Sr6P3N (space group R-3), holes / r2SCAN + SOC (remark: The undoped crystal's own electrons and holes change the coefficient by 10 μV/K or more up to 10¹⁸ per cm³ at 900 K, and the second set's often at heavier doping and lower temperature too. Those values hang on the gap, and on giving electrons and holes the same relaxation time. r2SCAN usually makes a gap too narrow; The holes are so heavy that they may hop rather than move in bands, which the calculation assumes) / Seebeck coefficient at 900 K (doping 1e+18 per cm³) 167 μV/K
HfIn2S3 (space group No. 11), hole carriers / HSE06 + SOC / Seebeck coefficient at 900 K (doping 1e+19 per cm³) -4 μV/K
hexagonal GeSb4Te7, mobile electrons / HSE06 + SOC / Seebeck coefficient at 900 K (doping 1e+20 per cm³) -164 μV/K
D024 Ni3Ti, mobile electrons / r2SCAN + SOC (remark: The undoped crystal's own electrons and holes change the coefficient by 10 μV/K or more up to 10²¹ per cm³ at 300 K, up to 10²¹ at 600 K and up to 10²¹ at 900 K, and the second set's often at heavier doping and lower temperature too. Those values, of which some even have their sign reversed, hang on the overlap, and on giving electrons and holes the same relaxation time) / Seebeck coefficient at 900 K (doping 1e+18 per cm³) 9 μV/K / Seebeck coefficient at 900 K (doping 1e+19 per cm³) 9 μV/K / Seebeck coefficient at 900 K (doping 1e+20 per cm³) 8 μV/K